Computed values

alpha-aluminum(III) oxide, N–H defect pair (N(O)–H(i)), charge -1, spin 1/2, about C1 symmetry, nucleus: Al with 6 O at 1.88 to 1.97 Å and 1 H at 1.93 Å, 1.93 Å from the atom with the most spin by PBEsol on HSE06 geometries (remark: this charge is never the stable one) => ²⁷Al CQ 0.46 MHz, atomic spin population (Voronoi partitioning) 0.009 electrons
wurtzite aluminium nitride (P6_3mc), As incorporated on the N sublattice (AsN), charge +2, spin 1, about Cs symmetry, nucleus: Al with 4 N at 1.85 to 2.15 Å, 1 As at 2.49 Å and 3 Al at 2.62 Å, 2.49 Å from the atom with the most spin by HSE06 => ²⁷Al CQ 16.1 MHz, EFG asymmetry parameter η 0.08, atomic spin population (Voronoi partitioning) 0.044 electrons, s-orbital spin population in the atom's PAW sphere -0.004 electrons, p-orbital spin population in the atom's PAW sphere 0.004 electrons, d-projected spin magnetization within the atom's PAW sphere 0.013 electrons